Calculated properties

Task: estimate the r²SCAN result for LaNiRhSbP [P4/nmm, tetragonal].
Answer: mean atoms-in-molecules (AIM) basin volume for La 20.4 Å³, mean atoms-in-molecules (AIM) basin volume for Ni 14.4 Å³, mean atoms-in-molecules (AIM) basin volume for Rh 17.3 Å³, mean atoms-in-molecules (AIM) basin volume for Sb 22.3 Å³ and mean atoms-in-molecules (AIM) basin volume for P 17.4 Å³